{"formula": "CdGaAsPo", "sg": "P3m1", "xc": "r²SCAN", "bulk modulus [GPa]": 46}